{"formula": "ordered In0.5Al0.5Sb", "sg": "I-42d", "xc": "r²SCAN+rVV10", "volume [A^3/atom]": 31.7}
{"formula": "Ti2Cu2B3", "sg": "Cmcm", "xc": "a learned potential, quasi-harmonic to first order, on a structure that the potential relaxed and DFT didn't", "linear thermal expansion coefficient αc at 300 K calculated with a machine learning interatomic potential [ppm/°C]": 5.9}
{"formula": "ZrTe3", "sg": "P21/m", "expt.": "superconducting temperature = 2 K (monoclinic)", "xc": "Eliashberg theory (on r²SCAN's linear response, with PBEsol's spin-orbit correction)", "linear specific heat coefficient γel (r2SCAN, incl. any SOC correction) [mJ/(mol K²)]": 5.19, "anisotropic Eliashberg Tc with the r2SCAN functional (incl. SOC correction, if any) [K]": 6.1, "total EPC strength": 0.69, "isotropic Eliashberg Tc [K]": 2.9, "r2SCAN London penetration depth λL in the clean limit, including any SOC correction [nm]": 103, "ξ0 (clean limit, r2SCAN + any SOC correction) [nm]": 131}
{"formula": "Ba2SiSb4", "sg": "I-42d", "case": "temperature: 300", "xc": "r²SCAN", "c-axis phonon thermal conductivity κph at T = 300 K (Boltzmann transport equation, r²SCAN meta-GGA) [W/m-K]": 0.55}
{"formula": "LiCuO2", "sg": "C2/m", "case": "temperature: 300", "xc": "Boltzmann equation in PET-MAD, on a structure that the potential relaxed and DFT didn't", "fractional contribution of the wave-like channel to κph at T = 300 K from the BTE using a machine-learning potential (MLP) [%]": 2.50, "τ_4ph⁻¹/τ_tot⁻¹ for heat-carrying phonons at T = 300 K (machine-learned potential, Boltzmann equation) [%]": 15.4, "phonon mean free path at 50% cumulative lattice thermal conductivity at 300 K (BTE, machine-learning potential) [nm]": 12.3, "MLIP lattice thermal conductivity in the a direction at 300 K from the phonon BTE [W/m-K]": 4.48, "phononic thermal conductivity κph parallel to the crystallographic b axis at 300 K from the BTE with a machine learning potential (MLP) [W/m-K]": 29.52, "c-axis lattice thermal conductivity at 300 K from the Boltzmann transport equation with a machine-learned potential [W/m-K]": 5.01}
{"formula": "Mo5N4", "sg": "R-3m", "xc": "r²SCAN", "volumetric mass density [g/cm3]": 9.28, "cohesive energy per atom [eV/atom]": 5.72, "DOS at the Fermi level [per eV per atom]": 0.439}
{"formula": "SrTa3O8", "sg": "Cmmm", "xc": "r²SCAN", "shear modulus [GPa]": 97, "elastic modulus [GPa]": 251}
{"formula": "ordered CdSe0.25S0.75", "sg": "Pmn21", "xc": "r²SCAN+rVV10", "net spin moment [μB per atom]": 0.00}
{"formula": "Zn2Mo3O8", "sg": "P63mc", "xc": "r²SCAN", "ΔHf [eV/atom]": -2.00}
{"formula": "Al4As2S3", "sg": "Cc", "xc": "HSE", "calculated direct gap Eg^dir [eV]": 2.83}
{"formula": "MgHfO2", "sg": "R3m", "xc": "r²SCAN", "bulk modulus B0 [GPa]": 194}
{"formula": "YSc2Al9", "sg": "P-3m1", "xc": "r²SCAN", "electrical resistivity of a square nanowire 8 nm wide at 300 K (r2SCAN, with any SOC correction) [micro-ohm cm]": 22.0, "τ_Drude (300 K, r2SCAN, SOC-corrected where applicable) [fs]": 20.3, "electrical resistivity due to phonon scattering at 77 K in the Ziman approximation, using r2SCAN with any correction for spin-orbit interaction [micro-ohm cm]": 0.62, "Drude plasma frequency from r2SCAN, SOC-corrected where applicable [eV]": 5.71, "temperature coefficient of the phonon-limited resistivity at 300 K (r2SCAN, with any spin-orbit correction) [% per K]": 0.402, "ρ_max/ρ_min over directions (r2SCAN, SOC-corrected where applicable)": 1.03}
{"formula": "CdTe3", "sg": "Cc", "case": "temperature: 600, bands: hse06, carriers: holes, doping: 19", "xc": "phonons at Γ and the response to a field (r²SCAN+rVV10)", "DC dielectric constant specified in the AMSET settings": 40.9, "ħω_po [meV]": 12}
{"formula": "calcite-type AlBO3", "xc": "HSE", "calculated direct gap Eg^dir [eV]": 8.06}
{"formula": "Ge13Te10S3", "sg": "R3", "case": "temperature: 300, bands: hse06, carriers: holes, doping: 19", "xc": "AMSET without the carriers' screening of phonons (r²SCAN's bands fitted to HSE06's, with spin-orbit coupling)", "relative contribution of polar optical phonons to hole scattering in the pure crystal at 300 K [%]": 66, "Fröhlich scattering rate for holes in the pristine material at 300 K [per ps]": 25.7, "hole conductivity σp from AMSET (10¹⁹ holes/cm³, 300 K) [S/cm]": 207, "thermoelectric power from AMSET for 10¹⁹ holes/cm³ at 300 K [uV/K]": 305}
{"formula": "NbSbO5", "sg": "C2", "case": "temperature: 300", "xc": "HSE", "HSE06 lattice thermal conductivity κ_lat in the c direction at 300 K from the phonon Boltzmann equation [W/m-K]": 14.50}
{"formula": "double perovskite La2NiMnO6", "sg": "P21/c", "case": "gap: own, wavelength: 413, thickness: 200", "xc": "r²SCAN+U with independent particles and r²SCAN+U's gap", "spread in the absorption edge across light polarizations [eV]": 0.02, "optical absorption coefficient α at 413 nm [per μm]": 25.50, "photovoltaic efficiency limit for an absorber thickness of 200 nm [%]": 10.4, "IPA optical dielectric constant": 6.43}
{"formula": "ZrNb2O", "sg": "P4/nmm", "case": "spin-orbit: if heavy", "xc": "linear response in r²SCAN", "electron-phonon coupling strength from r²SCAN with any correction for spin-orbit interaction": 1.18}
{"formula": "PbLaBi3Nb2O11Te", "sg": "P21", "case": "gap: HSE06, wavelength: 248, period: 100, width: 30, height: 180", "xc": "r²SCAN with the gap of HSE06, with independent particles", "n (film, λ = 248 nm)": 2.80, "optical constant k of the film at 248 nm": 1.61}
{"formula": "YAl(BO3)2", "sg": "R-3", "case": "temperature: 300, grain: 20", "xc": "Boltzmann equation in PBEsol", "PBEsol-BTE ⟨κ_lat⟩ at 300 K [W/m-K]": 10.35, "smallest eigenvalue of κ_lat (PBEsol, phonon BTE, T = 300 K) [W/m-K]": 8.65, "lattice thermal conductivity anisotropy κ_max/κ_min at 300 K (PBEsol, BTE)": 1.29, "PBEsol-BTE average phonon linewidth normalized by frequency at 300 K [%]": 1.45, "interband tunnelling share of κ_lat at 300 K (Boltzmann equation, PBEsol functional) [%]": 3.63, "orientation-averaged lattice thermal conductivity κ_lat including grain-boundary scattering (d = 20 nm, T = 300 K, PBEsol-BTE) [W/m-K]": 4.40}
{"formula": "Co2NiPt", "sg": "Cmcm", "xc": "r²SCAN", "ΔHf [eV/atom]": -0.12}
{"formula": "Sr3SnSe2S2", "sg": "P4mm", "xc": "r²SCAN+rVV10", "volumetric mass density [g/cm3]": 4.41, "cohesive energy per atom [eV/atom]": 4.55}
{"formula": "GaSi4As", "sg": "P63mc", "case": "(11-22) surface plane", "xc": "r²SCAN+rVV10", "remark": "may be polar", "surface energy σ [J/m2]": 1.47}
{"formula": "Ba8Pd3Pt2", "sg": "C2/m", "xc": "r²SCAN", "volumetric mass density [g/cm3]": 5.51, "formation energy ΔEcp relative to the most competing phases [meV/atom]": 27, "cohesive energy per atom [eV/atom]": 3.67, "DOS at the Fermi level [per eV per atom]": 0.49}
{"formula": "NdCrBeB3", "sg": "Cmmm", "case": "(131) surface", "xc": "r²SCAN", "electron work function [eV]": 3.74}
{"formula": "BeSiSb2", "sg": "I-42d", "xc": "r²SCAN+rVV10", "maximum directional lattice thermal conductivity at 300 K from the Boltzmann transport equation with r2SCAN [W/m-K]": 82.12}
{"formula": "Lu5Zr2TiN8", "sg": "R-3m", "xc": "r²SCAN", "555 nm reflectivity contrast between light polarizations [points]": 8}
{"formula": "AgSn3", "sg": "Pmmm", "xc": "r²SCAN", "volume [A^3/atom]": 24.8}
{"formula": "AgAlSi2As4", "sg": "I-4", "xc": "HSE", "calculated direct gap Eg^dir [eV]": 1.45}
{"formula": "ScMgAl2", "sg": "P42/mmc", "xc": "phonons alone in r²SCAN, at 300 K", "r2SCAN electron mean free path at 300 K, including any spin-orbit correction [nm]": 17.8, "phonon contribution to the electrical resistivity at 300 K at the r2SCAN level, with any spin-orbit coupling (SOC) correction included [micro-ohm cm]": 10.08}
{"formula": "La2Cu2O5", "sg": "Pbam", "xc": "r²SCAN", "bulk modulus B0 [GPa]": 136}
{"formula": "CaNiCo2O6", "sg": "Pnma", "xc": "r²SCAN", "net spin moment [μB per atom]": 0.00}